Within HSE06, Cs2Sn2Br2Cl3I (Amm2) (remark: doubtful: the cell and its end members may not have kept one structure) is found to have an excess enthalpy over a mechanical mixture of Amm2 Cs$_2$Sn$_2$Cl$_5$I and Amm2 Cs$_2$Sn$_2$Br$_5$I of -3.635 meV atom⁻¹.